{"formula": "Ca2ScNbO6", "sg": "Fm-3m", "xc": "r2SCAN meta-GGA", "volume [Å³/atom]": 13}